DFT results

Formula  Space group  System  Method  Remark  Result
MgZn2N2  P-3m1  (0001) surface  HSE06, as a correction to r2SCAN+rVV10  -  HSE06-calculated ionization energy (IE) 3.97 eV; HSE06 electron affinity of the most stable surface 2.29 eV
CsTbS2  P63/mmc  (0001) surface  HSE06, as a correction to r2SCAN+rVV10  4f levels left out  HSE06-calculated ionization energy (IE) 2.38 eV; EA (HSE06) -0.68 eV
BiAuMo2O8 (bismuth gold molybdenum oxide)  C2/m  (010) surface plane  HSE06, as a correction to r2SCAN+rVV10  -  HSE06-calculated ionization energy (IE) 5.66 eV; EA (HSE06) 2.86 eV
Cs2NaVO4 (cesium sodium vanadium oxide)  P21/m  (10-1) surface plane  HSE06, as a correction to r2SCAN  -  HSE06-calculated ionization energy (IE) 5.03 eV; EA (HSE06) -0.54 eV
Cu2HgSiTe2S2  C2  (100) surface plane  HSE06, as a correction to r2SCAN+rVV10  -  HSE06-calculated ionization energy (IE) 4.94 eV; HSE06 electron affinity of the most stable surface 3.89 eV
MgHg2Se2S  Cmc21  (100) surface plane  HSE06, as a correction to r2SCAN+rVV10  -  HSE06-calculated ionization energy (IE) 6.26 eV; EA (HSE06) 4.91 eV
Mg2Si2AsP3  C2  (11-1) surface  HSE06, as a correction to r2SCAN+rVV10  -  HSE06-calculated ionization energy (IE) 5.79 eV; EA (HSE06) 3.90 eV
BaMgTe2O7  Ama2  (010) surface plane  HSE06, as a correction to r2SCAN+rVV10  -  HSE06-calculated ionization energy (IE) 6.05 eV; HSE06 electron affinity of the most stable surface 1.95 eV
PbTi2O6 (lead titanium oxide)  Pbcn  (311) surface plane, against: TiO2  HSE06, as a correction to r2SCAN+rVV10  about 0.6 eV less on a face of like energy  HSE06-calculated ionization energy (IE) 8.55 eV; EA (HSE06) 5.20 eV
Ag2SnSeS2  Cmc21  (100) surface plane, atoms: as cut  HSE06, as a correction to r2SCAN+rVV10  -  HSE06-calculated ionization energy (IE) 5.44 eV; EA (HSE06) 4.29 eV
Zn4TeSe2S  I-4  (102) surface plane, against: TiO2  HSE06, as a correction to r2SCAN+rVV10  -  HSE06-calculated ionization energy (IE) 6.12 eV; EA (HSE06) 3.69 eV
CuHg2GaS4 (copper mercury gallium sulfide)  I-4  (102) surface plane  HSE06, as a correction to r2SCAN+rVV10  -  HSE06-calculated ionization energy (IE) 5.99 eV; HSE06 electron affinity of the most stable surface 4.97 eV
Cs2LiVO4  Cmc21  (010) surface  HSE06, as a correction to r2SCAN+rVV10  -  HSE06-calculated ionization energy (IE) 4.99 eV; HSE06 electron affinity of the most stable surface -0.65 eV
SrZn2As2 (strontium zinc arsenide)  P-3m1  (10-11) surface plane, against: InP  HSE06, as a correction to r2SCAN+rVV10  -  HSE06-calculated ionization energy (IE) 3.87 eV; EA (HSE06) 2.69 eV
Nd3NS3  Pnma  (100) surface plane  HSE06, as a correction to r2SCAN+rVV10  4f levels left out  HSE06-calculated ionization energy (IE) 5.22 eV; EA (HSE06) 3.31 eV
rhombohedral tetraaluminium tricarbide  R-3m  (11-20) surface plane  HSE06, as a correction to r2SCAN+rVV10  -  HSE06-calculated ionization energy (IE) 4.98 eV; EA (HSE06) 2.85 eV
Cu2HgSiTe2Se2  C2  (100) surface plane  HSE06, as a correction to r2SCAN+rVV10  -  HSE06-calculated ionization energy (IE) 4.93 eV; HSE06 electron affinity of the most stable surface 4.09 eV
ZnHfO3 (zinc hafnium oxide)  R-3c  (01-12) surface plane  HSE06, as a correction to r2SCAN  -  HSE06-calculated ionization energy (IE) 7.07 eV; EA (HSE06) 1.82 eV
ScSbO4  Cmmm  (010) surface plane  HSE06, as a correction to r2SCAN+rVV10  -  HSE06-calculated ionization energy (IE) 8.76 eV; HSE06 electron affinity of the most stable surface 5.29 eV
ZrVO4 (zirconium vanadium oxide)  P2/c  (101) surface plane, against: CdTe  HSE06, as a correction to r2SCAN+rVV10  -  HSE06-calculated ionization energy (IE) 5.56 eV; EA (HSE06) 3.21 eV
Al4Sb3As  P-43m  (110) surface plane  HSE06, as a correction to r2SCAN+rVV10  -  HSE06-calculated ionization energy (IE) 5.27 eV; HSE06 electron affinity of the most stable surface 3.75 eV
GeSb2Se4  R3m  (0001) surface plane  HSE06, as a correction to r2SCAN+rVV10  from the mean of two unlike faces; a learned potential puts a cut that couldn't be used 0.08 J/m² lower  HSE06-calculated ionization energy (IE) 4.46 eV; HSE06 electron affinity of the most stable surface 4.17 eV
ZrSeS  P3m1  (0001) surface plane  HSE06, as a correction to r2SCAN+rVV10  -  HSE06-calculated ionization energy (IE) 6.43 eV; EA (HSE06) 5.07 eV
MgNiSiO4  Pnma  (100) surface plane  HSE06, as a correction to r2SCAN+U+rVV10  -  HSE06-calculated ionization energy (IE) 6.65 eV; HSE06 electron affinity of the most stable surface 1.07 eV